Calculated properties

CuSe$_2$O$_5$ (copper(II) diselenite) (Pbcn)
functional: r²SCAN+U
net spin moment: 0.00 μB/atom

MnIrO$_4$ (manganese iridium oxide) (Pnc2)
functional: r²SCAN+U
net spin moment: 0.34 μB/atom

Ca$_2$FePtO$_6$ (calcium iron platinum oxide) (C2/m)
functional: r²SCAN+U
net spin moment: 0.00 μB/atom

La$_2$Rh$_3$PdAs$_4$ (lanthanum rhodium palladium arsenide) (P$\bar{4}$m2)
functional: r²SCAN
net spin moment: 0.02 μB/atom

La$_6$Ag$_5$Sb (lanthanum silver antimonide) (Immm)
functional: r²SCAN
net spin moment: 0.17 μB/atom

cerium gold zinc germanide (CeAu₂ZnGe) (I4mm, no. 107)
functional: r²SCAN
net spin moment: 0.00 μB/atom

intermetallic Fe$_3$NiRh$_2$ (Cmmm)
functional: r²SCAN
net spin moment: 2.08 μB/atom

CoMnS$_3$ (cobalt manganese sulfide) (P$\bar{1}$)
functional: r²SCAN
net spin moment: 0.00 μB/atom

Zr3FeZn2 (Cmmm)
functional: r²SCAN
net spin moment: 0.02 μB/atom

intermetallic LaFeGa$_3$ (Pm$\bar{3}$m)
functional: r²SCAN
net spin moment: 0.00 μB/atom

intermetallic Co$_3$Ga$_2$Al$_2$ (R$\bar{3}$m)
functional: r²SCAN
net spin moment: 0.00 μB/atom

K$_2$Os$_3$VO$_{12}$ (potassium osmium vanadium oxide) (Cm)
functional: r²SCAN
net spin moment: 0.00 μB/atom